When AuAgS4 (space group P2/c) is calculated with r2SCAN, the Pugh ratio (K/G) is 2.24, the P-wave velocity V_P is 3.45 km/s, the shear sound velocity is 1.82 km/s, the average acoustic velocity is 2.04 km/s, the θ_D is 220 K and the minimum lattice thermal conductivity is 0.52 W m⁻¹ K⁻¹.
We ran r²SCAN+rVV10 on AuCs3S2 (space group R-3c) and found that its Pugh ratio (K/G) is 3.57, its P-wave velocity V_P is 2.40 km/s, its shear sound velocity is 1.08 km/s, its average acoustic velocity is 1.22 km/s, its θ_D is 107 K and its minimum lattice thermal conductivity is 0.22 W m⁻¹ K⁻¹.
When Al9KO14 (space group P21/c) is calculated with r2SCAN, the Pugh ratio (K/G) is 1.87, the P-wave velocity V_P is 9.35 km/s, the shear sound velocity is 5.23 km/s, the average acoustic velocity is 5.82 km/s, the θ_D is 784 K and the minimum lattice thermal conductivity is 2.3 W m⁻¹ K⁻¹.
When TiSc5 (space group Cmmm) is calculated with r2SCAN (remark: metallic, and in good metals electrons carry most of the heat), the Pugh ratio (K/G) is 2.25, the P-wave velocity V_P is 5.51 km/s, the shear sound velocity is 2.91 km/s, the average acoustic velocity is 3.26 km/s, the θ_D is 337 K and the minimum lattice thermal conductivity is 0.76 W m⁻¹ K⁻¹.
We ran r2SCAN on Zr4Mn2In5 (space group P2/m) (remark: metallic, and in good metals electrons carry most of the heat) and found that its Pugh ratio (K/G) is 1.66, its P-wave velocity V_P is 4.58 km/s, its shear sound velocity is 2.65 km/s, its average acoustic velocity is 2.94 km/s, its θ_D is 316 K and its minimum lattice thermal conductivity is 0.72 W m⁻¹ K⁻¹.
When ZnCu2PtSc4 (space group R-3m) is calculated with r2SCAN (remark: metallic, and in good metals electrons carry most of the heat), the Pugh ratio (K/G) is 2.17, the P-wave velocity V_P is 4.97 km/s, the shear sound velocity is 2.66 km/s, the average acoustic velocity is 2.97 km/s, the θ_D is 340 K and the minimum lattice thermal conductivity is 0.85 W m⁻¹ K⁻¹.
We ran r2SCAN on Rh2FeMo (space group I4/mmm) (remark: metallic, and in good metals electrons carry most of the heat) and found that its Pugh ratio (K/G) is 2.10, its P-wave velocity V_P is 6.14 km/s, its shear sound velocity is 3.32 km/s, its average acoustic velocity is 3.70 km/s, its θ_D is 460 K and its minimum lattice thermal conductivity is 1.2 W m⁻¹ K⁻¹.
When W2FeIr9 (space group P4/mmm) is calculated with r2SCAN (remark: metallic, and in good metals electrons carry most of the heat), the Pugh ratio (K/G) is 1.59, the P-wave velocity V_P is 5.52 km/s, the shear sound velocity is 3.23 km/s, the average acoustic velocity is 3.58 km/s, the θ_D is 440 K and the minimum lattice thermal conductivity is 1.1 W m⁻¹ K⁻¹.
When Sr4CaTe5 (space group I4/mmm) is calculated with r²SCAN+rVV10, the Pugh ratio (K/G) is 1.57, the P-wave velocity V_P is 3.82 km/s, the shear sound velocity is 2.25 km/s, the average acoustic velocity is 2.49 km/s, the θ_D is 224 K and the minimum lattice thermal conductivity is 0.42 W m⁻¹ K⁻¹.
We ran r2SCAN on SnIr2P (space group P21/c) (remark: metallic, and in good metals electrons carry most of the heat) and found that its Pugh ratio (K/G) is 1.57, its P-wave velocity V_P is 4.02 km/s, its shear sound velocity is 2.36 km/s, its average acoustic velocity is 2.62 km/s, its θ_D is 304 K and its minimum lattice thermal conductivity is 0.74 W m⁻¹ K⁻¹.
We ran r2SCAN on Ir5Rh2Mn (space group I4/mmm) (remark: metallic, and in good metals electrons carry most of the heat) and found that its Pugh ratio (K/G) is 1.68, its P-wave velocity V_P is 5.49 km/s, its shear sound velocity is 3.16 km/s, its average acoustic velocity is 3.51 km/s, its θ_D is 434 K and its minimum lattice thermal conductivity is 1.1 W m⁻¹ K⁻¹.
When TaZrCr2O8 (space group Cmmm) is calculated with r²SCAN+U (remark: metallic, and in good metals electrons carry most of the heat), the Pugh ratio (K/G) is 2.08, the P-wave velocity V_P is 7.67 km/s, the shear sound velocity is 4.15 km/s, the average acoustic velocity is 4.63 km/s, the θ_D is 619 K and the minimum lattice thermal conductivity is 1.8 W m⁻¹ K⁻¹.
We ran r2SCAN on NbMoMn4 (space group F-43m) (remark: metallic, and in good metals electrons carry most of the heat) and found that its Pugh ratio (K/G) is 1.42, its P-wave velocity V_P is 5.34 km/s, its shear sound velocity is 3.22 km/s, its average acoustic velocity is 3.56 km/s, its θ_D is 438 K and its minimum lattice thermal conductivity is 1.1 W m⁻¹ K⁻¹.
When ZnFe3C (space group R-3m) is calculated with r2SCAN (remark: metallic, and in good metals electrons carry most of the heat), the Pugh ratio (K/G) is 1.74, the P-wave velocity V_P is 6.30 km/s, the shear sound velocity is 3.60 km/s, the average acoustic velocity is 4.00 km/s, the θ_D is 530 K and the minimum lattice thermal conductivity is 1.5 W m⁻¹ K⁻¹.
We ran r²SCAN+U on NiMgF4 (space group Cmmm) and found that its Pugh ratio (K/G) is 2.33, its P-wave velocity V_P is 6.71 km/s, its shear sound velocity is 3.51 km/s, its average acoustic velocity is 3.92 km/s, its θ_D is 525 K and its minimum lattice thermal conductivity is 1.5 W m⁻¹ K⁻¹.
When AgBi2SbS5 (space group Cmc21) is calculated with r²SCAN+rVV10, the Pugh ratio (K/G) is 2.39, the P-wave velocity V_P is 3.14 km/s, the shear sound velocity is 1.63 km/s, the average acoustic velocity is 1.82 km/s, the θ_D is 187 K and the minimum lattice thermal conductivity is 0.42 W m⁻¹ K⁻¹.
When HfAl2 (space group Fd-3m) is calculated with r2SCAN (remark: metallic, and in good metals electrons carry most of the heat), the Pugh ratio (K/G) is 1.20, the P-wave velocity V_P is 5.99 km/s, the shear sound velocity is 3.77 km/s, the average acoustic velocity is 4.15 km/s, the θ_D is 479 K and the minimum lattice thermal conductivity is 1.1 W m⁻¹ K⁻¹.
When Ba2PdZnAl6 (space group R-3m) is calculated with r2SCAN (remark: metallic, and in good metals electrons carry most of the heat), the Pugh ratio (K/G) is 1.73, the P-wave velocity V_P is 4.92 km/s, the shear sound velocity is 2.81 km/s, the average acoustic velocity is 3.12 km/s, the θ_D is 325 K and the minimum lattice thermal conductivity is 0.71 W m⁻¹ K⁻¹.
When CrIn2ScS6 (space group R3) is calculated with r2SCAN, the Pugh ratio (K/G) is 2.21, the P-wave velocity V_P is 5.79 km/s, the shear sound velocity is 3.08 km/s, the average acoustic velocity is 3.44 km/s, the θ_D is 373 K and the minimum lattice thermal conductivity is 0.88 W m⁻¹ K⁻¹.
When Mn2YGeC (space group Cmcm) is calculated with r2SCAN (remark: metallic, and in good metals electrons carry most of the heat), the Pugh ratio (K/G) is 1.40, the P-wave velocity V_P is 5.52 km/s, the shear sound velocity is 3.34 km/s, the average acoustic velocity is 3.69 km/s, the θ_D is 445 K and the minimum lattice thermal conductivity is 1.1 W m⁻¹ K⁻¹.
When KPrTe4 (space group P4/nbm) is calculated with r²SCAN+rVV10, the Pugh ratio (K/G) is 1.57, the P-wave velocity V_P is 3.15 km/s, the shear sound velocity is 1.85 km/s, the average acoustic velocity is 2.05 km/s, the θ_D is 186 K and the minimum lattice thermal conductivity is 0.36 W m⁻¹ K⁻¹.
We ran r2SCAN on SnGa4S7 (space group Pmn21) and found that its Pugh ratio (K/G) is 1.34, its P-wave velocity V_P is 3.83 km/s, its shear sound velocity is 2.34 km/s, its average acoustic velocity is 2.59 km/s, its θ_D is 268 K and its minimum lattice thermal conductivity is 0.57 W m⁻¹ K⁻¹.
We ran r2SCAN on KCdCO3F (space group P-6c2) and found that its Pugh ratio (K/G) is 2.44, its P-wave velocity V_P is 4.54 km/s, its shear sound velocity is 2.33 km/s, its average acoustic velocity is 2.61 km/s, its θ_D is 319 K and its minimum lattice thermal conductivity is 0.86 W m⁻¹ K⁻¹.
We ran r2SCAN on Al2GaCu3Se6 (space group C2) and found that its Pugh ratio (K/G) is 2.24, its P-wave velocity V_P is 4.75 km/s, its shear sound velocity is 2.51 km/s, its average acoustic velocity is 2.81 km/s, its θ_D is 300 K and its minimum lattice thermal conductivity is 0.70 W m⁻¹ K⁻¹.
When Ca4AlSn3 (space group I4/mcm) is calculated with r2SCAN (remark: metallic, and in good metals electrons carry most of the heat), the Pugh ratio (K/G) is 1.77, the P-wave velocity V_P is 4.24 km/s, the shear sound velocity is 2.41 km/s, the average acoustic velocity is 2.68 km/s, the θ_D is 263 K and the minimum lattice thermal conductivity is 0.55 W m⁻¹ K⁻¹.
When Ca3Al (space group Pnma) is calculated with r2SCAN (remark: metallic, and in good metals electrons carry most of the heat), the Pugh ratio (K/G) is 1.71, the P-wave velocity V_P is 5.02 km/s, the shear sound velocity is 2.87 km/s, the average acoustic velocity is 3.19 km/s, the θ_D is 291 K and the minimum lattice thermal conductivity is 0.56 W m⁻¹ K⁻¹.
When C30H22N8O2 (space group P-1) is calculated with r²SCAN+rVV10, the Pugh ratio (K/G) is 2.13, the P-wave velocity V_P is 3.87 km/s, the shear sound velocity is 2.08 km/s, the average acoustic velocity is 2.32 km/s, the θ_D is 326 K and the minimum lattice thermal conductivity is 1.0 W m⁻¹ K⁻¹.
When InVHf2 (space group P4/mmm) is calculated with r2SCAN (remark: metallic, and in good metals electrons carry most of the heat), the Pugh ratio (K/G) is 2.23, the P-wave velocity V_P is 4.14 km/s, the shear sound velocity is 2.19 km/s, the average acoustic velocity is 2.45 km/s, the θ_D is 269 K and the minimum lattice thermal conductivity is 0.64 W m⁻¹ K⁻¹.
When AuPd3As8 (space group R-3) is calculated with r2SCAN (remark: metallic, and in good metals electrons carry most of the heat), the Pugh ratio (K/G) is 2.05, the P-wave velocity V_P is 4.85 km/s, the shear sound velocity is 2.63 km/s, the average acoustic velocity is 2.94 km/s, the θ_D is 329 K and the minimum lattice thermal conductivity is 0.80 W m⁻¹ K⁻¹.
When BaCoS2O8 (space group P-1) is calculated with r²SCAN+U, the Pugh ratio (K/G) is 1.92, the P-wave velocity V_P is 4.85 km/s, the shear sound velocity is 2.69 km/s, the average acoustic velocity is 3.00 km/s, the θ_D is 371 K and the minimum lattice thermal conductivity is 0.98 W m⁻¹ K⁻¹.
We ran r²SCAN+rVV10 on SrAl4Se7 (space group Pmn21) and found that its Pugh ratio (K/G) is 2.04, its P-wave velocity V_P is 3.12 km/s, its shear sound velocity is 1.70 km/s, its average acoustic velocity is 1.90 km/s, its θ_D is 190 K and its minimum lattice thermal conductivity is 0.41 W m⁻¹ K⁻¹.
When CuNi6W (space group P4/mmm) is calculated with r2SCAN (remark: metallic, and in good metals electrons carry most of the heat), the Pugh ratio (K/G) is 2.34, the P-wave velocity V_P is 5.75 km/s, the shear sound velocity is 3.00 km/s, the average acoustic velocity is 3.36 km/s, the θ_D is 448 K and the minimum lattice thermal conductivity is 1.3 W m⁻¹ K⁻¹.